orthorhombic AuCeSe3Tl in #63
functional: r²SCAN+rVV10
energy above hull: 23 meV/atom
cohesive energy: 4.19 eV/atom
density: 8.12 g/cm³
formation energy with spin-orbit coupling: -1.060 eV/atom

trigonal ordered Hg0.5Zn0.5S in #156
functional: r²SCAN
distance to the next valence band: 0.00 eV